CaP<sub>2</sub>GeO<sub>6</sub> (space group R-3, no. 148), in the unit cell of CaB<sub>2</sub>GeO<sub>6</sub> by HSE06 (remark: doubtful: the cells may be in different spin or electronic states, so their differences needn't come from the stated change) => calculated band-gap energy 4.95 eV
HgCoS2 (space group R-3m) by MACE-MPA-0 (machine-learned potential) (remark: doubtful: it relaxed to a cell whose proportions differ from the given one's by over 8%) => formation energy -0.24 eV atom⁻¹
K2LaSbTe3S (space group Pm) by PET-OMat-S+D3(BJ) (machine-learned potential) (remark: without LO-TO splitting) => highest-frequency Γ mode without LO–TO splitting 220 cm^-1
Sc4Co3 (space group R-3m), on the lattice of Sc4Ir3 by SevenNet-0 (machine-learned potential) => Voigt–Reuss–Hill shear modulus 23.01 GPa, E<sub>VRH</sub> 60.42 GPa, elastic stiffness coefficient c<sub>11</sub> 94.66 GPa, elastic stiffness coefficient c<sub>12</sub> 46.43 GPa, elastic stiffness coefficient c<sub>13</sub> 41.63 GPa, elastic stiffness coefficient c<sub>33</sub> 56.37 GPa
Rb4ZrTiAs4 (space group I222) by PET-OMat-S (machine-learned potential) (remark: without LO-TO splitting) => highest-frequency Γ mode without LO–TO splitting 318 cm^-1
rutile-type iridium(IV) oxide, +2.25% shear, axes [100] and [001] by HSE06 => DOS within ~0.2 eV of E<sub>F</sub> 0.375 states/eV per atom, total energy per atom referenced to zero strain 2.066 meV atom⁻¹, σ<sub>shear</sub> 2.840 GPa
Bi<sub>2</sub>InSe<sub>4</sub>Cl (space group C2/m, no. 12) by r²SCAN (remark: doubtful: it relaxed to a cell whose proportions differ from the given one's by over 8%) => Debye characteristic temperature from elastic data 169.4 K
Mn<sub>2</sub>Pt<sub>3</sub>Ni<sub>3</sub> (space group Cm, no. 8) by PBEsol (remark: not the ground state) => calculated band-gap energy 0.00 eV
Al<sub>2</sub>Te<sub>5</sub> (space group C2/c, no. 15) by rev-vdW-DF2 => calculated band-gap energy 0.91 eV
A-type lanthanum sesquioxide, -2% equibiaxial strain in (11-20) by PBEsol => unit cell dimension a 3.867 Å, unit-cell parameter c 5.915 Å, ρ<sub>calc</sub> 6.925 g cm⁻³, average nearest-neighbor distance 2.397 Å, shortest center-to-vertex distance in the O coordination polyhedron 2.343 Å, distance from O to its farthest first-shell neighbor 2.707 Å; vs measured: unstrained La2O3 (A-type, P-3m1): a = 3.939, c = 6.128 Å; unstrained La2O3 (P-3m1): density = 6.51 g/cm³ (theoretical full density)
Ga<sub>5</sub>Al<sub>2</sub>As<sub>4</sub>Bi<sub>3</sub> (space group R3m, no. 160) by OFR2 (remark: doubtful: it includes the strain energy of another functional's geometry) => formation energy -0.17 eV atom⁻¹
C<sub>4</sub>H<sub>6</sub>N<sub>6</sub>S<sub>3</sub> (space group C2/c, no. 15) by mBEEF (remark: doubtful: it includes the strain energy of another functional's geometry) => formation energy 0.03 eV atom⁻¹